With r2SCAN+rVV10, we obtain for In+Ta co-substituted HfO₂ with the tetragonal P42/nmc structure (cation-site fractions: 12.5% In, 12.5% Ta) (σ = 0, single SQS configuration, Hf₂₄In₄Ta₄O₆₄) (remark: not checked against measurements; the tetragonal cell is distorted, and is tetragonal only on average) a mean high-frequency relative permittivity of 4.78.
Calculations on ZrO₂ in the polar orthorhombic Pca2_1 structure with Mo replacing 12.5% of the cations and 6.25% of the cation sites left empty for charge compensation (σ = 0, Zr₂₆Mo₄O₆₄ SQS (one configuration), monodomain, direction 1 = longest axis, direction 3 = +P defined from the fluorite structure) with DFT-LDA (remark: not checked against measurements) yield an e31 of -1.48 C/m², an e32 of -1.95 C/m², an e15 of -0.20 C/m² and an e24 of 0.88 C/m².
Calculations on gaseous AlS⁺ (triplet, cation of: aluminium monosulfide) with ωB97X-D3(BJ) yield a d(Al–S) of 2.163 angstrom.
With RPBE//r2SCAN+rVV10, we obtain for the reaction ZnEt2 → ZnC2H5* + C2H5* (ZnEt2 = diethylzinc) on pristine Mo(110) (A = 1.12 nm² per cell) (remark: not checked against measurements) an E(adsorbed products) − E(separated reactants) of -1.14 eV.
Calculations on gaseous TaCl4(acac) (name: (acetylacetonato)tetrachlorotantalum) with ωB97M-V//ωB97X-D3(BJ) yield a cation relaxation energy (E_relaxed − E_neutral geometry) of -0.62 eV and an energy change of the anion on relaxation from the neutral geometry of -0.18 eV.
With ωB97M-V//ωB97X-D3(BJ), we obtain for the gas-phase dissociation Si(O)MeF⁺ → Si(O)Me + F⁺ (remark: not checked against measurements) an E_diss at 0 K of 13.45 eV.
With PBE0-D3(BJ), we obtain for the gas-phase reaction SbH2(OEt) → SbH2 + OEt (remark: not checked against measurements) a BDE_298 of 252.9 kJ mol⁻¹ and a reaction entropy at 298 K and 1 bar of 176 J/(mol K).
With r2SCAN-D4/SMD//B3LYP-D4, we obtain for the aqueous cleavage of the Si-O bond of SiF3-OSi(OH)3 (a cluster model of SiO2) by water (helped by H3PO4) (3 further explicit waters, etchant at 1 mol/L, associative path) (remark: this method missed its lab check) a complexation free energy at 25 °C (reactant complex minus separated reactants) of 3.4 kJ mol⁻¹, a ΔG(INT1, adduct) at 25 °C relative to separated reactants of 4.4 kJ mol⁻¹, a Gibbs free energy of TS2 (Si–O bond formation) relative to the separated reactants at 25 °C of 30.3 kJ mol⁻¹, a relative Gibbs energy of the adduct INT2 (25 °C, separated reactants as zero) of 16.7 kJ mol⁻¹, a relative free energy ΔG of the adduct INT3 at 25 °C with the separated reactants as reference of 25.2 kJ mol⁻¹ and a Gibbs free energy of the fourth transition state (Si-O bond cleavage) relative to the separated reactants at 25 °C of 35.7 kJ mol⁻¹.
Calculations on wz-GaN:Sc (33.3 at.% of cations) with Sc in unbroken [0001] columns (fully relaxed Ga₃₂Sc₁₆N₄₈ supercell, single-domain) with GGA-PBEsol (remark: the same calculation in r2SCAN+rVV10 missed its lab check) yield a 33 component of the piezoelectric strain tensor d of 10.8 pm/V, a 31 component of the piezoelectric strain tensor d of -4.3 pm/V, a 15 component of the piezoelectric strain tensor d of -3.8 pm/V and a thin-film piezoelectric coefficient d33,f along c, substrate-clamped of 6.50 pm/V.
With PBE0-D3(BJ), we obtain for the gas-phase reaction SbH3 → SbH2 + H a reactant Sb-H distance to the leaving group of 1.708 angstrom, a total Mayer-Wiberg bond order to the leaving ligand of 0.99, a compliance-based force constant of the bond that breaks of 228 N/m, a Bader fragment charge of the leaving ligand before dissociation of -0.32 e and an electronic dissociation energy with fragments kept at their geometries in the reactant of 285 kJ mol⁻¹.
With rev-vdW-DF2, we obtain for *CH₃NHCH₂ → *CH₃NHCH + *H on CoSi₂(111) (Si-terminated) a C-H bond length in the transition state (breaking bond) of 1.57 angstrom, an absolute value of the transition-state imaginary frequency, frozen slab of 653 cm-1, a net atomic Bader charges summed over the adsorbate in the transition state of -0.52 e and a ΔE_ZPE‡ for the forward reaction of -0.18 eV.
With ωB97M-V/SMD//B3LYP-D4, we obtain for the aqueous cleavage of the Si-H bond of Si(BH3⁻)(SiH3)(OH)-H (a cluster model of silicon with boron) by OH⁻ (with 3 extra explicit water molecules and 1 M etchant, via an associative route) (remark: this method missed its lab check; continuum solvation is poor at so high a charge) a ΔG(separated reactants → product complex) at 25 °C of -61.5 kJ mol⁻¹.
Calculations on the gas-phase dissociative ionization e⁻ + Fe(CO)3(N2) → Fe(CO)2(N2) + CO⁺ + 2 e⁻ with r2SCAN-D4//ωB97X-D3(BJ) (remark: not checked against measurements; the double hybrid and the other functionals disagree; a ground state's spin is unsure) yield a thermochemical threshold at 0 K of 15.45 eV.
Calculations on an O atom (in CH3O; bonded to C, and to Hf of the surface; accepting 2 H bonds from O) of reacted SiMe3(OMe) (split into C3H9Si (on O) and CH3O (on Hf)) on hydroxylated monoclinic HfO2(-111), with 2.3 terminal OH and 2.3 bridging OH per nm² (coverage 0.76 per nm²) with HSE06 ΔSCF on r2SCAN+rVV10 geometries (remark: not checked against measurements; other products may be lower) yield a core-level O 1s binding-energy shift (relative to O bonded to C and Si in gaseous SiMe3(OMe)) of -1.50 eV.
Calculations on interstitial H in amorphous In-Zn oxide (In:Zn = 1:2) (mean over sites) with HSE06 hybrid DFT (remark: a learned potential made the glass; probably too shallow; leaves out levels buried in the valence band, so may be too shallow; some of its traps are shallow in r2SCAN, and may ionise in a larger cell) yield an occupied Kohn-Sham level of H relative to the CBM, charge state -1 of -1.58 eV.
Calculations on the jump of one matrix aluminum atom into an adjacent vacant aluminum site in AuAl₂ (No. 225) (jump distance 3.01 Å, fractional displacement (0, 0, 0.5)) with LAK + a wind-force scattering model (remark: the same calculation in r2SCAN missed its lab check) yield an electron-wind coefficient K = Z*_wind ρ for current along the jump (negative for a push along the electron flow) of -81 μΩ-cm.